Simulation summary

* NiSiO3 (C2/c), (001) surface, 4.9 Å film: r²SCAN (remark: doubtful: the cells may differ in a second way, such as a distortion that only some of them made, so their differences needn't come from the stated change) calculated band-gap energy 0.86 eV
* ordered In0.5Ga0.5S (P21/m), (010) surface, 11.0 Å thick layer: PBEsol calculated band-gap energy 1.12 eV